Computed values

compound, space group, case, theory, remark, surface energy γ [J m⁻²]
Cs4K2Ti2O7 (cesium potassium titanium oxide), "P21/c, #14", (1 0 1) surface plane, r2SCAN, -, 0.20
ReRuOsB6 (rhenium ruthenium osmium boride), "Ama2, #40", (1 1 3) surface plane, r2SCAN, -, 2.99
LiZr3Co3SnBi2, "P3m1, #156", "(01-12) surface plane, no spin", r2SCAN+rVV10, may be polar, 2.00
CdZn3B6O13, R3m, (0001) surface, r2SCAN, may be polar, 1.30
CaHf3B8, P6/mmm, (20-21) surface, r2SCAN, -, 2.56
BaLaAg2O4 (barium lanthanum silver oxide), "P4/mmm, #123", (1 0 1) surface plane, r2SCAN, -, 0.66
Sb3AsO6, "R-3m, #166", (21-31) surface plane, r2SCAN+rVV10, -, 0.22
KGa5SnP6, P3m1, (11-20) surface, r2SCAN, -, 0.74
TaV7O (tantalum vanadium oxide), "I-4m2, #119", (1 0 1) surface plane, PBEsol, -, 2.54
Mg4B6O12S, "I-43m, #217", (2 1 1) surface plane, r2SCAN, -, 1.30
ordered Cs0.5Na0.5GdS2, "R-3m, #166", (01-15) surface plane, r2SCAN+rVV10, -, 0.65
Al6WO12 (aluminum tungsten oxide), "P1, #1", (0 0 1) surface plane, r2SCAN, -, 1.54
Rh-Al-Bi compound Rh3AlBi2, "P63/mcm, #193", (20-23) surface plane, r2SCAN, -, 0.70
ScCo4Cd, F-43m, (211) surface, r2SCAN, -, 1.99
Y3Ta3OsIr4PtSb6, "P-62m, #189", (10-12) surface plane, r2SCAN, -, 1.00
La2LuYTi4O10S4, "Amm2, #38", (0 0 1) surface plane, r2SCAN, -, 0.31
Na2ZnSn4Ge, Cc, (010) surface, r2SCAN, -, 0.66
Sc9Mg3O2 (scandium magnesium oxide), "P-3m1, #164", (10-11) surface plane, r2SCAN, -, 1.23
Na4Li2O (sodium lithium oxide), "P-3m1, #164", (0001) surface plane, r2SCAN, perhaps lowered by a distortion, 0.24
SiTe2O8, "P-1, #2", (-1 1 1) surface plane, r2SCAN, -, 1.14
HfZrO (hafnium zirconium oxide), "P21/c, #14", (1 1 -1) surface plane, r2SCAN, -, 2.11
MnFeTi2O6 (manganese iron titanium oxide), "R3, #146", (2-1-16) surface plane, r2SCAN, may be polar, 1.30
Ta2Re4B3 (tantalum rhenium boride), "Ima2, #46", (3 1 2) surface plane, r2SCAN+rVV10, -, 3.27
alpha-CaSiO3, "C2/c, #15", (1 1 3) surface plane, r2SCAN, may be polar, 1.01